Q: What does PW91 give for ZnSe [P6_3/mmc] (remark: doubtful)?
A: The density of states within about 0.2 eV of the Fermi level is 0.092 states/eV per atom.